DFT results

Q: What does r2SCAN+rVV10 give for chalcopyrite CuInTe2(102) surface?
A: The γ_surf is 0.51 J/m^2.

Q: What does r2SCAN give for the (11-2) surface of La2RhAu in P21/m?
A: The γ_surf is 0.82 J/m^2.

Task: estimate the PBEsol result for cubic TaNb6Sb(211) surface in Pm-3, No. 200.
Answer: γ_surf 2.49 J/m^2

Q: What does r2SCAN give for orthorhombic Ca5Zr3F22(011) surface in P21212, No. 18?
A: The γ_surf is 0.57 J/m^2.

Task: estimate the r2SCAN result for tetragonal ZrPd2Al5(116) surface in I4/mmm, No. 139.
Answer: γ_surf 1.65 J/m^2

Task: estimate the r2SCAN result for rhombohedral Ra4SrHf5O15(01-12) surface in R-3m, No. 166.
Answer: γ_surf 1.28 J/m^2

Q: What does r2SCAN+U give for the (112) surface of FeGa2(PO4)3 in C2?
A: The γ_surf is 0.77 J/m^2.

Task: estimate the r2SCAN result for orthorhombic Y2CoGe4(015) surface in Amm2, No. 38 (ISPIN = 1).
Answer: γ_surf 1.17 J/m^2

Task: estimate the r2SCAN+rVV10 result for rhombohedral UZrC2(10-14) surface in R-3m, No. 166.
Answer: γ_surf 1.76 J/m^2

Q: What does r2SCAN+rVV10 give for trigonal InGe2SbTe5(01-13) surface in P3m1, No. 156?
A: The γ_surf is 0.38 J/m^2.

Task: estimate the r2SCAN result for orthorhombic HfWRe(301) surface in Imma, No. 74.
Answer: γ_surf 3.32 J/m^2

Q: What does r2SCAN+rVV10 give for orthorhombic KBaAsO4(111) surface in Pnma, No. 62?
A: The γ_surf is 0.71 J/m^2.

Q: What does r2SCAN+rVV10 give for ullmannite-type IrSbSe(100) surface?
A: The γ_surf is 1.45 J/m^2.

Q: What does r2SCAN give for orthorhombic Tl2Cu2GeTe4(010) surface in Fmm2, No. 42?
A: The γ_surf is 0.17 J/m^2.

Q: What does r2SCAN give for the (310) surface of AcAlO3 in Pm-3m?
A: The γ_surf is 1.76 J/m^2.

Task: estimate the r2SCAN result for the (100) surface of Ag16Ga8AlB7Se32 in I-4.
Answer: γ_surf 0.52 J/m^2

Task: estimate the r2SCAN result for monoclinic Ag3In(PO4)2(11-2) surface in C2/m, No. 12.
Answer: γ_surf 0.61 J/m^2

Task: estimate the r2SCAN result for triclinic CaPt7(SO4)8(101) surface in P-1, No. 2.
Answer: γ_surf 0.53 J/m^2

Q: What does r2SCAN+rVV10 give for trigonal FeNbSe3(0001) surface in P-31c, No. 163?
A: The γ_surf is 0.46 J/m^2.

Task: estimate the r2SCAN result for the (001) surface of L10 FeNi in P4/mmm.
Answer: γ_surf 2.64 J/m^2

Q: What does r2SCAN+rVV10 give for monoclinic ordered AgTe0.5S1.5(11-2) surface in Cc, No. 9?
A: The γ_surf is 0.44 J/m^2.

Task: estimate the r2SCAN result for cubic ordered BaHf0.5Ti0.5O3(210) surface in Fm-3m, No. 225.
Answer: γ_surf 1.29 J/m^2

Q: What does r2SCAN give for Heusler Cu2HfAl(221) surface in Fm-3m, No. 225?
A: The γ_surf is 2.02 J/m^2.

Q: What does r2SCAN+rVV10 give for triclinic ordered Hf0.875Zr0.125O2(10-1) surface in P1, No. 1?
A: The γ_surf is 1.68 J/m^2.

Task: estimate the r2SCAN result for tetragonal AgAu5Si(111) surface in P4/mmm, No. 123.
Answer: γ_surf 0.89 J/m^2

Q: What does r2SCAN give for hexagonal EuIn2(10-13) surface in P63/mmc, No. 194?
A: The γ_surf is 0.83 J/m^2.

Q: What does r2SCAN+rVV10 give for monoclinic ordered AgGaSe1.5S0.5(20-1) surface in C2, No. 5?
A: The γ_surf is 0.53 J/m^2.

Q: What does r2SCAN give for the (201) surface of ordoñezite (ZnSb2O6)?
A: The γ_surf is 1.41 J/m^2.

Task: estimate the r2SCAN result for rhombohedral YZrCo7(10-11) surface in R-3m, No. 166 (different surface termination).
Answer: γ_surf 2.06 J/m^2

Q: What does r2SCAN+U+rVV10 give for triclinic LaNi2SbO6(1-12) surface in P-1, No. 2?
A: The γ_surf is 1.19 J/m^2.

Q: What does r2SCAN+rVV10 give for rhombohedral SeF6(2-1-13) surface in R-3, No. 148?
A: The γ_surf is 0.12 J/m^2.

Task: estimate the r2SCAN+rVV10 result for tetragonal Ag2CuSnS4(110) surface in I-42m, No. 121.
Answer: γ_surf 0.56 J/m^2